Si2CGe (space group P-4m2, no. 115); DFT (r2SCAN); average DOS within approximately ±0.4 eV of the Fermi level: 0.150 states/eV per atom
Nb2S3Se (space group P3m1); r²SCAN+D3(BJ)-ATM (remark: doubtful); average DOS within approximately ±0.4 eV of the Fermi level: 0.665 states/eV per atom
GeSiCSn (space group P3m1, no. 156); DFT-PBE; average DOS within approximately ±0.4 eV of the Fermi level: 0.083 states/eV per atom
GeSi4C (space group P3m1, no. 156); DFT (LDA); average DOS within approximately ±0.4 eV of the Fermi level: 0.137 states/eV per atom
HfTe2 (space group P-3m1), Bi substituting for Te, under -2% of biaxial strain in the (0001) plane, 1 in 18; optB88-vdW; average DOS within approximately ±0.4 eV of the Fermi level: 0.337 states/eV per atom
IrAgSi2 (space group Pmn21); DFT (LDA); average DOS within approximately ±0.4 eV of the Fermi level: 0.348 states/eV per atom
Al9Nb3Ti4 (space group P4/mmm, no. 123), titanium-site hafnium (site 2 of 3), 1 of 8 replaced; DFT-PBEsol; average DOS within approximately ±0.4 eV of the Fermi level: 0.630 states/eV per atom
Y2ScSb3 (space group Immm); DFT-PBE; average DOS within approximately ±0.4 eV of the Fermi level: 0.184 states/eV per atom; direction-averaged Drude plasma frequency: 2.594 eV; orientationally averaged ρλ figure of merit: 51.04 10⁻¹⁶ Ω m²; YSb–ScSb mixing energy (Fm-3m endmembers as reference): 15.56 meV per atom
Si4Ge3C (space group Pm, no. 6); DFT (LDA); average DOS within approximately ±0.4 eV of the Fermi level: 0.152 states/eV per atom
iridium disulfide (IrS2) (space group Pa-3, no. 205); DFT (r2SCAN) (remark: doubtful); average DOS within approximately ±0.4 eV of the Fermi level: 0.648 states/eV per atom
dihafnium silicide (Hf2Si) (space group I4/mcm, no. 140), neutral hafnium vacancy, calculated in a cell of 24 atoms; DFT (LDA); average DOS within approximately ±0.4 eV of the Fermi level: 0.668 states/eV per atom
NbSi3C4 (space group P3m1, no. 156), niobium-site vanadium, 1 of 4 replaced; DFT-PBEsol; average DOS within approximately ±0.4 eV of the Fermi level: 0.259 states/eV per atom; spin polarisation in the vicinity of the Fermi level: 6.26 %; cell spin magnetic moment: 2.367 μ_B; maximum site-projected spin moment: 0.843 μ_B
Re2N (space group P6_3/mmc, no. 194); DFT (r2SCAN); average DOS within approximately ±0.4 eV of the Fermi level: 0.366 states/eV per atom
β-tungsten monoboride, neutral carbon interstitial, calculated in a cell of 28 atoms; DFT-PBEsol; average DOS within approximately ±0.4 eV of the Fermi level: 0.371 states/eV per atom
AlRuNb4C2 (space group P-3m1, no. 164), carbon-site boron (site 1 of 3), dopant: B, 25%; DFT-PBEsol (remark: doubtful: the average over energy may be far from the value at the Fermi level itself, and can even change the other way); average DOS within approximately ±0.4 eV of the Fermi level: 0.487 states/eV per atom
PdNb2Se5S, sheet; PW91; average DOS within approximately ±0.4 eV of the Fermi level: 0.207 states/eV per atom